compound & space group & system & method & remark & result \\
\hline
wurtzite AlN & - & pair made of Mg incorporated on the Al sublattice and Y incorporated on the Al sublattice, charge +1, spin 1, about C1 symmetry, nucleus: N with 2 Al at 1.88 to 1.91 Å, 1 Mg at 2.10 Å and 1 Y at 2.19 Å, with the most spin & r2SCAN on HSE06 geometries & - & quadrupolar coupling constant C$_{Q}$ for nitrogen-14 4.24 MHz; spin-up minus spin-down electron count in the atom's Voronoi cell 0.661 electrons \\
BN & F-43m & S on N's site next to a vacancy of N, charge +1, spin 1/2, about Cs symmetry, nucleus: N with 4 B at 1.55 to 1.58 Å, 3.14 Å from the atom with the most spin, mean of 2 alike & r2SCAN on HSE06 geometries & a lower, rearranged state exists; the sign means little, as η is near 1 & quadrupolar coupling constant C$_{Q}$ for nitrogen-14 0.66 MHz \\